Relaxed structures from a DFT study of interstitial C near the interface of amorphous Al2O3 on amorphous InGaZn4O7

They can include metastable forms and reference structures, such as a clean host or a free molecule. Learned potentials proposed many of the starting structures, and made any amorphous part.

A periodic cell (Al52CGa11In11O155Zn44, charge +2), relaxed in r2SCAN:
274
Lattice="11 0 0 0 11 0 0 0 25.5228" pbc="T T T"
Al 3.662 1.399 0.006
Zn 3.499 4.48 0.118
Zn 0.587 1.427 0.203
O 5.507 4.077 0.178
O 8.589 7.705 0.216
Al 10.584 4.634 0.347
Zn 5.128 8.654 0.317
Ga 6.673 0.437 0.532
O 6.971 9.654 0.546
Zn 2.285 7.147 0.644
Zn 10.512 7.969 0.56
In 7.428 5.658 0.862
O 3.304 8.986 0.878
O 5.942 7.139 1.31
Zn 8.639 2.227 1.483
O 2.954 5.63 1.533
O 4.006 1.869 1.677
O 10.476 1.555 1.825
O 6.871 1.298 2.135
O 10.807 4.474 2.135
O 0.918 7.643 2.147
In 7.745 8.399 2.111
O 7.751 3.847 2.168
In 5.693 3.132 2.336
Zn 4.484 6.505 2.429
Zn 1.298 5.676 2.634
O 8.415 6.481 2.62
Zn 2.477 8.979 2.762
Zn 10.77 10.861 2.775
O 9.577 9.313 2.904
Ga 3.077 0.976 3.044
O 1.703 10.723 2.962
Zn 0.351 2.77 3.178
O 4.929 4.865 3.34
O 6.977 9.554 3.63
In 8.955 4.777 3.694
Zn 10.589 7.766 3.661
O 3.845 7.889 3.668
O 2.197 2.47 3.765
O 4.403 10.962 3.803
Zn 6.314 0.567 3.861
O 5.453 2.475 4.425
O 1.973 5.468 4.469
Zn 5.319 8.924 4.488
Ga 8.668 10.007 4.567
O 10.239 3.34 4.731
In 3.446 3.853 4.698
O 10.293 0.154 4.754
Zn 5.79 5.752 4.857
O 0.995 8.398 4.922
O 10.01 6.283 4.978
Zn 2.649 7.277 5.124
O 7.685 0.412 5.339
O 7.605 5.012 5.345
Zn 0.978 10.338 5.359
O 6.394 7.395 5.59
Zn 4.338 0.563 5.674
O 9.004 8.607 5.707
In 0.408 4.819 5.768
Zn 9.458 1.571 5.897
Ga 8.171 6.869 5.911
O 4.681 4.677 6.106
O 2.488 0.278 6.17
In 6.467 3.237 6.2
O 5.069 9.775 6.215
O 1.893 3.591 6.659
In 10.773 7.947 6.683
O 3.323 7.729 6.861
Zn 6.672 10.803 6.914
Zn 1.575 1.671 7.033
O 5.439 1.456 7.052
O 8.223 2.446 7.132
Zn 5.423 8.17 7.275
O 0.63 6.155 7.44
O 0.809 9.56 7.419
Zn 2.92 9.621 7.364
O 10.75 1.504 7.564
O 8.85 6.95 7.716
Zn 4.713 5.119 7.988
O 6.265 4.018 8.229
Zn 2.402 6.801 8.238
O 6.788 9.579 8.404
Zn 9.727 2.876 8.514
Ga 2.007 3.853 8.523
O 5.641 6.746 8.545
Zn 4.264 1.193 8.568
Zn 0.083 10.875 8.63
Zn 7.02 2.321 8.776
O 2.611 2.146 8.914
Zn 7.308 5.606 8.881
Zn 10.272 5.727 8.946
O 3.889 10.309 8.919
O 3.152 5.129 9.146
In 8.385 8.511 9.198
O 8.819 4.478 9.317
O 0.424 4.011 9.408
O 9.566 10.153 9.679
O 5.714 1.383 9.932
O 2.364 7.745 9.854
O 8.596 2.044 10.049
Zn 5.715 10.223 10.046
O 10.434 7.17 10.235
O 1.19 10.984 10.244
O 7.547 7.057 10.427
Zn 5.544 7.29 10.395
In 2.864 9.623 10.67
Ga 8.589 0.376 10.797
In 2.16 1.712 10.975
Ga 1.074 7.284 11.043
Ga 8.445 3.68 11.082
Zn 3.48 5.129 11.19
O 4.777 8.851 11.237
O 6.62 3.914 11.311
O 7.231 10.3 11.278
Ga 5.439 2.476 11.367
Zn 0.431 4.394 11.365
Zn 10.827 10.021 11.406
O 3.747 3.214 11.618
Zn 8.997 6.933 11.733
O 3.481 0.327 11.807
O 9.628 4.939 11.818
O 4.939 6.147 11.934
O 1.708 5.785 12.03
O 1.201 8.822 12.048
O 9.77 0.414 12.197
O 0.743 2.659 12.158
Zn 6.479 5.31 12.729
O 9.4 8.614 12.673
O 8.439 2.634 12.839
Zn 4.712 7.849 12.954
Zn 7.764 9.587 12.983
O 5.644 1.593 13.087
Ga 10.179 1.991 13.121
Al 4.124 0.531 13.402
O 8.008 6.204 13.594
Zn 0.02 8.584 13.682
Zn 9.69 5.274 13.772
Zn 4.23 3.315 13.885
O 3.008 7.521 13.886
Ga 7.078 2.433 14.049
Al 1.994 6.076 13.961
Zn 1.573 2.65 14.146
O 6.319 8.291 14.083
O 2.654 4.44 14.246
O 0.244 6.656 14.233
O 3.22 1.656 14.32
O 10.494 3.669 14.33
O 6.122 4.069 14.279
O 4.21 9.963 14.295
O 0.204 1.224 14.404
O 7.207 10.603 14.57
Al 7.57 7.31 14.914
Al 2.846 8.916 14.935
O 1.22 9.604 14.862
Al 5.775 9.732 15.191
Al 0.356 10.992 15.559
O 7.729 1.887 15.705
Al 8.124 0.192 15.917
O 9.003 7.813 15.851
O 9.698 10.414 15.95
Al 5.812 4.729 15.996
O 4.319 5.702 16.024
O 4.49 3.264 16.088
Al 10.682 3.702 16.051
O 1.832 6.032 16.08
Al 0.181 6.684 16.052
Al 2.926 4.423 16.153
O 6.879 6.315 16.208
O 1.435 3.261 16.262
O 10.02 5.38 16.408
O 5.259 0.121 16.486
O 3.147 8.423 16.6
O 6.333 8.898 16.661
Al 4.705 1.739 16.922
O 7.276 4.113 16.971
Al 9.7 8.959 16.96
O 0.873 0.534 17.075
O 0.284 8.161 17.097
O 9.78 2.776 17.18
Al 8.387 5.456 17.235
Al 3.391 6.52 17.352
Al 1.551 2.015 17.542
Al 7.86 2.493 17.478
O 7.702 0.067 17.678
Al 6.361 7.505 17.763
Al 1.878 8.673 17.831
O 3.239 1.548 17.937
Al 6.046 10.272 17.919
O 3.031 4.709 17.995
O 5.995 2.279 18.081
O 4.957 6.61 18.386
O 7.817 6.71 18.459
O 2.384 7.231 18.665
O 9.44 9.452 18.668
O 9.209 4.659 18.833
O 0.976 2.981 18.917
O 2.15 10.053 18.855
Al 10.104 3.1 19.035
O 6.002 8.849 19.049
O 8.671 1.962 19.09
Al 8.913 0.196 19.202
Al 3.287 0.331 19.242
O 5.05 0.11 19.307
Al 5.306 2.921 19.519
Al 2.269 4.245 19.522
Al 8.448 5.819 19.816
O 6.097 4.572 19.911
Al 4.932 6.015 20.013
O 0.935 5.445 20.098
Al 9.967 8.555 20.074
O 3.644 3.044 20.208
O 0.689 8.472 20.215
O 10.661 0.339 20.271
Al 1.942 7.04 20.377
Al 5.045 8.686 20.53
Al 1.143 10.208 20.463
O 7.775 10.84 20.54
O 9.44 6.966 20.602
O 3.393 5.562 20.665
Al 6.119 0.339 20.821
O 2.479 0.399 20.827
O 10.364 3.148 20.923
O 5.78 2.057 21.002
O 3.345 8.331 20.991
O 5.826 7.134 21.095
C 6.548 4.546 21.262
O 7.73 4.996 21.296
Al 0.148 4.637 21.457
O 9.49 9.187 21.646
O 5.337 9.99 21.649
Al 10.737 1.565 21.655
Al 4.253 2.553 21.851
O 1.691 4.07 22.157
O 1.817 6.785 22.236
Al 8.44 10.532 22.21
Al 9.389 7.351 22.338
O 0.94 10.155 22.434
Al 3.116 5.353 22.538
Al 2.35 0.34 22.629
O 9.287 1.135 22.573
O 9.921 5.383 22.653
O 3.972 1.143 22.844
Al 3.08 8.093 22.8
O 1.115 1.695 22.885
O 4.383 3.971 22.908
O 6.858 0.367 22.951
Al 6.044 7.144 22.97
O 7.825 7.627 23.035
O 4.27 6.761 23.143
O 10.664 7.742 23.44
Al 5.121 10.581 23.369
O 7.406 3.297 23.46
Al 8.398 4.835 23.519
O 3.329 9.838 23.496
Al 7.946 1.644 23.614
Al 10.678 9.507 23.555
Al 1.606 3.308 23.797
Al 5.843 4.129 23.93
O 6.732 5.659 23.868
Al 0.993 6.599 23.88
O 8.93 9.925 23.896
O 5.89 8.775 23.984
O 2.222 5.187 24.178
O 2.128 7.915 24.403
Al 7.748 8.764 24.547
O 2.947 2.817 24.856
O 0.26 3.245 24.996
O 5.092 0.422 25.066
Al 2.206 9.64 25.094
O 8.931 4.744 25.224
O 0.367 9.628 25.228
O 8.069 1.403 25.324
O 2.204 0.41 25.387
O 0.278 6.199 25.48

A periodic cell (Al52CGa11In11O155Zn44, charge +2), relaxed in r2SCAN:
274
Lattice="11 0 0 0 11 0 0 0 25.5228" pbc="T T T"
Al 3.552 1.351 0.005
Zn 0.554 1.381 0.167
O 8.537 7.773 0.169
O 5.104 4.273 0.319
Ga 6.645 0.641 0.363
Zn 3.115 4.268 0.409
Zn 5.079 8.727 0.406
Zn 10.478 7.912 0.523
O 7.057 9.868 0.496
Al 10.712 4.638 0.64
Zn 2.165 7.103 0.574
In 7.51 5.874 0.728
O 3.203 8.912 0.827
Zn 8.531 2.519 1.277
O 5.969 7.296 1.458
O 3.903 1.938 1.644
O 2.825 5.678 1.609
O 10.373 1.693 1.721
O 6.853 1.493 1.974
O 7.612 4.114 2.129
O 0.807 7.683 2.11
In 7.725 8.542 2.099
In 5.6 3.291 2.319
O 10.919 4.513 2.345
Zn 4.427 6.568 2.428
O 8.701 6.678 2.589
Zn 10.702 0 2.747
Zn 2.328 9.016 2.705
Zn 1.291 5.868 2.835
O 9.508 9.476 2.87
O 1.635 10.806 2.854
Ga 3.02 1.029 3.034
Zn 0.275 2.743 3.284
O 4.77 4.945 3.405
Zn 10.382 7.794 3.606
O 3.737 7.978 3.636
O 6.902 9.684 3.591
In 8.875 4.881 3.713
O 4.378 0.053 3.769
Zn 6.3 0.703 3.759
O 2.147 2.502 3.799
O 5.524 2.545 4.355
Zn 5.248 9.007 4.433
Ga 8.617 10.106 4.539
O 1.922 5.537 4.613
O 10.269 0.25 4.729
O 10.122 3.372 4.763
In 3.346 3.9 4.776
O 0.879 8.423 4.85
Zn 5.674 5.801 4.907
O 9.946 6.291 5.067
Zn 2.581 7.393 5.137
O 7.649 0.502 5.312
O 7.514 5.088 5.329
Zn 0.879 10.341 5.379
O 6.313 7.463 5.55
O 8.954 8.642 5.601
Zn 4.279 0.57 5.654
In 0.319 4.822 5.833
Zn 9.412 1.627 5.903
Ga 8.08 6.94 5.915
O 2.428 0.263 6.146
In 6.441 3.259 6.196
O 4.646 4.656 6.154
O 5.04 9.816 6.183
In 10.695 7.934 6.647
O 1.841 3.588 6.661
O 3.273 7.777 6.873
Zn 6.63 10.857 6.876
O 5.371 1.498 6.999
Zn 1.55 1.658 7.05
O 8.189 2.477 7.153
Zn 5.366 8.23 7.271
O 0.732 9.556 7.384
Zn 2.844 9.651 7.389
O 0.583 6.176 7.475
O 10.719 1.5 7.565
O 8.791 7.035 7.696
Zn 4.712 5.137 8.031
O 6.27 4.051 8.239
Zn 2.366 6.802 8.235
O 6.754 9.639 8.377
Zn 9.735 2.879 8.531
Ga 2.009 3.842 8.53
O 5.64 6.788 8.516
Zn 4.271 1.192 8.561
Zn 0.062 10.872 8.637
Zn 7.029 2.363 8.8
O 2.597 2.123 8.883
Zn 7.325 5.635 8.867
O 3.867 10.313 8.912
Zn 10.287 5.727 8.996
O 3.134 5.134 9.146
In 8.322 8.56 9.205
O 8.825 4.489 9.312
O 0.426 3.99 9.416
O 9.556 10.154 9.682
O 5.731 1.377 9.916
O 2.38 7.732 9.859
O 8.609 2.046 10.063
Zn 5.707 10.236 10.056
O 1.192 10.962 10.238
O 10.463 7.158 10.27
O 7.554 7.06 10.416
Zn 5.54 7.274 10.384
In 2.872 9.603 10.681
Ga 8.599 0.377 10.817
In 2.18 1.682 10.965
Ga 8.462 3.671 11.094
Ga 1.108 7.258 11.066
Zn 3.497 5.092 11.216
O 4.796 8.839 11.234
O 6.638 3.887 11.316
O 7.247 10.276 11.273
Ga 5.451 2.454 11.371
Zn 0.455 4.369 11.379
Zn 10.82 9.978 11.405
O 3.751 3.171 11.539
Zn 9.01 6.927 11.727
O 3.519 0.303 11.796
O 9.649 4.92 11.812
O 4.97 6.121 11.919
O 1.735 5.751 12.035
O 1.222 8.81 12.05
O 9.794 0.399 12.199
O 0.765 2.63 12.157
Zn 6.495 5.278 12.74
O 9.421 8.614 12.655
O 8.478 2.62 12.86
Zn 4.758 7.819 12.955
Zn 7.766 9.549 12.989
O 5.682 1.572 13.092
Ga 10.211 1.966 13.132
Al 4.162 0.499 13.395
O 8.031 6.184 13.582
Zn 0.034 8.55 13.683
Zn 9.705 5.25 13.764
O 3.038 7.498 13.849
Zn 4.326 3.24 13.97
Al 2.036 6.04 13.98
Ga 7.137 2.381 14.083
Zn 1.616 2.63 14.117
O 6.351 8.254 14.098
O 2.751 4.4 14.203
O 0.256 6.625 14.208
O 3.246 1.628 14.289
O 10.549 3.677 14.341
O 6.198 4.027 14.292
O 4.254 9.944 14.303
O 0.228 1.211 14.423
O 7.235 10.559 14.588
O 1.259 9.573 14.836
Al 7.605 7.265 14.932
Al 2.884 8.886 14.905
Al 5.803 9.695 15.228
Al 0.394 10.95 15.548
O 7.805 1.817 15.735
O 9.063 7.771 15.826
Al 8.159 0.114 15.947
Al 5.909 4.699 16.012
O 4.407 5.673 15.972
O 1.878 5.987 15.98
Al 0.225 6.648 16.027
O 9.749 10.366 15.975
O 4.605 3.207 16.127
Al 10.772 3.698 16.058
Al 3.006 4.401 16.096
O 1.52 3.22 16.227
O 6.948 6.279 16.24
O 5.335 0.099 16.535
O 10.112 5.351 16.511
O 3.219 8.383 16.559
O 6.346 8.829 16.687
O 7.384 4.061 16.942
Al 9.75 8.892 16.961
O 0.961 0.459 17.058
Al 4.837 1.726 17.056
O 0.351 8.12 17.061
O 9.886 2.746 17.177
Al 3.526 6.482 17.342
Al 8.485 5.379 17.358
Al 1.639 1.95 17.483
Al 7.972 2.459 17.488
O 7.758 10.916 17.697
Al 6.455 7.428 17.789
Al 1.945 8.613 17.777
O 3.298 1.481 17.93
O 3.12 4.703 17.884
Al 6.083 10.194 17.953
O 6.167 2.239 18.185
O 5.039 6.558 18.407
O 7.836 6.57 18.552
O 2.457 7.178 18.611
O 9.447 9.252 18.687
O 1.116 2.907 18.884
O 9.171 4.489 18.943
O 2.195 9.944 18.871
Al 10.197 2.992 19.006
O 8.795 1.812 19.055
O 6.041 8.783 19.089
Al 8.941 0.031 19.202
Al 3.294 0.284 19.245
O 5.062 0.064 19.33
Al 2.53 4.135 19.395
Al 5.707 3.024 19.669
O 6.397 4.644 19.943
O 1.177 5.267 20.032
Al 8.125 5.427 19.985
Al 5.181 5.921 20.037
Al 9.929 8.237 20.047
O 3.938 3.055 20.079
O 10.655 0.165 20.202
O 0.675 8.273 20.198
Al 2.05 6.935 20.312
Al 1.124 10.047 20.409
Al 5.062 8.628 20.549
O 7.742 10.73 20.525
O 3.581 5.545 20.602
O 9.22 6.719 20.676
Al 6.103 0.304 20.834
O 2.397 0.367 20.791
O 10.528 2.972 20.867
O 3.361 8.26 21.02
O 5.916 2.051 21.166
O 5.847 7.118 21.218
Al 0.626 4.249 21.3
Al 10.737 1.356 21.579
O 9.494 9.038 21.593
O 5.274 9.966 21.658
Al 4.215 2.628 21.842
O 2.243 3.677 21.979
C 8.249 4.598 22.088
O 1.911 6.612 22.158
Al 8.42 10.373 22.168
Al 9.113 7.322 22.332
O 9.239 1.006 22.419
Al 3.217 5.255 22.4
O 0.898 10.075 22.369
Al 2.292 0.314 22.584
O 3.888 1.172 22.809
O 8.319 3.445 22.814
O 4.646 4.076 22.829
Al 3.044 7.996 22.793
O 6.831 0.282 22.942
O 0.993 1.641 22.906
O 0.074 4.716 22.927
O 8.727 5.499 22.857
O 7.654 7.957 23.012
Al 6.017 7.283 23.08
Al 7.87 1.682 23.269
O 4.293 6.619 23.282
O 10.555 7.484 23.321
Al 10.666 9.298 23.438
Al 5.027 10.564 23.365
O 3.248 9.798 23.463
Al 1.543 3.323 23.688
Al 0.949 6.35 23.719
Al 9.681 4.186 23.914
O 9.007 9.921 23.861
O 2.321 5.044 24.088
O 5.724 8.867 24.085
Al 5.142 4.984 24.248
O 6.542 5.976 24.276
O 2.046 7.793 24.294
Al 7.709 8.932 24.566
O 2.675 2.724 24.925
O 0.059 3.276 24.93
O 4.997 0.437 25.044
O 7.811 1.833 25.009
Al 2.139 9.552 25.014
O 0.328 9.467 25.118
O 2.123 0.314 25.37
O 0.318 6.102 25.445
O 9.06 4.596 25.503

A periodic cell (Al52CGa11In11O155Zn44, charge +2), relaxed in r2SCAN:
274
Lattice="11 0 0 0 11 0 0 0 25.5228" pbc="T T T"
Zn 3.57 4.344 0.109
Zn 2.486 6.842 0.105
O 5.452 3.644 0.162
O 8.648 7.816 0.283
Zn 5.177 8.653 0.369
Ga 6.649 0.48 0.55
Al 10.798 4.714 0.463
O 6.983 9.696 0.586
Zn 0.617 0.472 0.697
Zn 10.575 7.91 0.659
O 3.293 8.76 0.736
In 7.55 5.867 0.788
O 3.051 5.643 1.43
Zn 8.648 2.245 1.533
O 6.02 7.219 1.475
O 3.958 1.857 1.681
O 10.465 1.495 1.899
O 0.108 4.444 2.142
O 6.861 1.319 2.163
O 7.753 3.92 2.152
O 0.811 7.643 2.218
In 7.755 8.478 2.191
In 5.694 3.152 2.328
Zn 4.477 6.541 2.447
Zn 1.464 5.808 2.622
O 8.632 6.572 2.642
Zn 2.358 8.897 2.564
O 1.637 10.744 2.567
Ga 3.032 0.943 3.002
O 9.511 9.386 3.061
Zn 10.738 10.903 3.095
Zn 0.38 2.778 3.183
O 4.869 4.867 3.343
O 3.728 7.926 3.627
In 8.877 4.801 3.742
Zn 10.463 7.705 3.685
O 6.89 9.578 3.696
O 2.172 2.376 3.844
O 4.321 10.943 3.819
Zn 6.253 0.59 3.884
O 5.437 2.478 4.409
O 1.976 5.469 4.483
Zn 5.196 8.947 4.478
O 10.194 3.356 4.693
In 3.417 3.816 4.703
Ga 8.565 9.995 4.684
Zn 5.701 5.747 4.879
O 10.259 0.134 4.957
O 0.876 8.379 4.976
O 9.934 6.267 5.09
Zn 2.568 7.328 5.121
O 7.625 0.444 5.386
O 7.52 5.014 5.359
O 6.318 7.391 5.586
Zn 0.855 10.241 5.632
Zn 4.246 0.542 5.685
In 0.387 4.811 5.755
O 8.899 8.603 5.82
Zn 9.407 1.593 5.968
Ga 8.081 6.854 5.971
O 4.635 4.641 6.125
O 2.419 0.218 6.231
In 6.415 3.222 6.221
O 5.003 9.768 6.232
O 1.848 3.571 6.657
In 10.682 7.869 6.739
O 3.28 7.716 6.86
Zn 6.589 10.814 6.944
O 5.357 1.458 7.027
Zn 1.55 1.661 7.066
O 8.191 2.483 7.163
Zn 5.386 8.16 7.276
Zn 2.93 9.59 7.418
O 0.598 6.103 7.471
O 0.747 9.462 7.529
O 10.724 1.484 7.609
O 8.774 6.912 7.766
Zn 4.676 5.117 8.002
O 6.228 4.021 8.246
Zn 2.355 6.795 8.243
O 6.736 9.577 8.414
Ga 1.972 3.855 8.52
O 5.608 6.744 8.546
Zn 4.247 1.209 8.589
Zn 9.736 2.868 8.566
Zn 0.052 10.859 8.676
Zn 7.03 2.363 8.819
O 2.581 2.144 8.903
Zn 7.281 5.603 8.902
Zn 10.246 5.699 8.988
O 3.866 10.326 8.951
O 3.114 5.127 9.148
In 8.332 8.52 9.214
O 8.787 4.462 9.337
O 0.398 3.985 9.426
O 9.524 10.147 9.703
O 5.715 1.389 9.926
O 2.366 7.741 9.859
O 8.593 2.04 10.079
Zn 5.684 10.23 10.069
O 10.428 7.168 10.234
O 1.168 10.981 10.274
O 7.516 7.057 10.442
Zn 5.506 7.288 10.393
In 2.842 9.617 10.699
Ga 8.566 0.375 10.826
In 2.158 1.708 10.972
Ga 1.069 7.278 11.042
Ga 8.439 3.682 11.107
Zn 3.466 5.117 11.196
O 4.761 8.848 11.246
O 6.612 3.91 11.309
O 7.201 10.305 11.296
Ga 5.427 2.477 11.365
Zn 0.427 4.394 11.383
Zn 10.793 10.005 11.424
O 3.732 3.201 11.571
Zn 8.986 6.942 11.728
O 3.495 0.33 11.797
O 9.625 4.952 11.812
O 4.926 6.14 11.931
O 1.704 5.781 12.025
O 1.19 8.817 12.044
O 0.736 2.653 12.147
O 9.751 0.411 12.222
Zn 6.469 5.31 12.718
O 9.396 8.63 12.651
O 8.45 2.655 12.852
Zn 4.724 7.842 12.958
Zn 7.751 9.583 12.994
O 5.652 1.605 13.088
Ga 10.182 1.994 13.121
Al 4.13 0.543 13.395
O 7.995 6.213 13.573
Zn 0.008 8.588 13.681
Zn 9.682 5.296 13.761
Zn 4.273 3.298 13.92
O 3.009 7.54 13.856
Al 2.011 6.082 13.96
Ga 7.093 2.431 14.061
Zn 1.587 2.677 14.108
O 6.315 8.31 14.081
O 2.711 4.45 14.208
O 0.242 6.667 14.199
O 3.215 1.673 14.288
O 10.53 3.712 14.304
O 6.145 4.071 14.272
O 4.214 9.989 14.298
O 0.207 1.258 14.411
O 7.206 10.618 14.57
O 1.226 9.622 14.83
Al 7.556 7.311 14.898
Al 2.851 8.933 14.905
Al 5.771 9.762 15.201
Al 0.358 0 15.537
O 7.779 1.891 15.704
O 8.995 7.826 15.797
Al 8.129 0.191 15.919
O 9.705 10.417 15.928
Al 10.74 3.74 16.019
Al 5.855 4.745 15.987
O 4.362 5.723 15.996
O 1.854 6.032 15.999
Al 0.212 6.689 16.011
O 4.544 3.263 16.107
Al 2.973 4.442 16.113
O 1.484 3.273 16.221
O 6.885 6.334 16.204
O 10.067 5.402 16.424
O 5.304 0.164 16.496
O 3.164 8.436 16.564
O 6.304 8.91 16.666
O 7.339 4.129 16.913
Al 9.694 8.95 16.917
Al 4.772 1.772 17.013
O 0.286 8.164 17.032
O 0.884 0.529 17.052
O 9.844 2.82 17.148
Al 8.44 5.473 17.242
Al 3.457 6.536 17.346
Al 1.587 2.007 17.48
Al 7.934 2.529 17.459
O 7.729 0.046 17.677
Al 6.391 7.524 17.764
Al 1.872 8.656 17.762
O 3.246 1.522 17.917
O 3.086 4.741 17.925
Al 6.066 10.27 17.922
O 6.094 2.31 18.137
O 4.961 6.702 18.417
O 7.858 6.734 18.434
O 2.353 7.212 18.593
O 9.409 9.368 18.63
O 2.086 9.998 18.836
O 1.051 2.969 18.868
O 9.141 4.626 18.858
O 8.781 1.943 19.041
Al 10.18 3.123 18.977
O 6.092 8.87 19.088
Al 8.939 0.154 19.184
Al 3.238 0.291 19.207
O 5.009 0.094 19.269
Al 2.415 4.204 19.438
Al 5.561 3.144 19.566
O 6.306 4.763 19.796
Al 8.066 5.62 19.812
O 1.063 5.341 20.019
Al 5.077 6.01 20.036
Al 9.817 8.309 19.975
O 3.815 3.127 20.129
O 10.624 0.252 20.248
O 0.564 8.337 20.193
Al 1.967 6.982 20.297
Al 1.07 10.091 20.418
O 7.751 10.958 20.51
Al 5.099 8.68 20.554
Al 6.076 0.396 20.721
O 3.503 5.598 20.65
O 9.146 6.76 20.692
O 2.405 0.349 20.779
O 10.521 3.077 20.902
O 3.34 8.359 20.913
O 5.857 2.122 21.016
O 5.866 7.147 21.198
C 8.149 3.239 21.383
O 8.13 4.392 21.361
Al 0.435 4.512 21.405
O 9.239 9.115 21.453
Al 10.777 1.454 21.611
O 5.381 10.04 21.629
Al 4.306 2.636 21.823
O 1.992 3.921 22.123
O 1.798 6.704 22.12
Al 8.41 10.551 22.146
Al 9.135 7.519 22.288
O 0.902 10.09 22.405
Al 3.224 5.363 22.527
Al 2.367 0.32 22.568
O 9.357 1.084 22.607
Al 2.987 8.112 22.672
O 3.96 1.197 22.775
O 1.103 1.629 22.85
O 4.737 4.054 22.839
O 10.473 5.177 22.784
O 6.9 0.386 23.016
Al 5.956 7.152 23.138
O 4.183 6.855 23.151
O 7.718 7.556 23.21
O 10.512 7.721 23.329
O 3.348 9.838 23.402
Al 5.151 10.597 23.355
Al 0.795 6.496 23.646
Al 10.709 9.461 23.597
Al 8.03 1.584 23.679
Al 1.552 3.186 23.738
O 7.783 3.376 23.689
O 8.953 9.873 23.813
Al 9.451 4.19 23.897
O 5.863 8.855 24.029
Al 6.057 4.144 24.097
O 2.286 5.219 24.143
O 1.932 7.976 24.169
O 6.386 5.818 24.356
Al 7.743 8.81 24.59
O 10.982 3.459 24.653
O 2.806 2.777 24.874
O 5.097 0.449 25.047
Al 2.297 9.554 24.979
O 2.314 0.292 25.331
O 0.38 9.667 25.275
O 8.136 1.346 25.387
O 0.396 6.26 25.428
Al 3.662 1.41 25.517
O 9.121 4.874 25.454
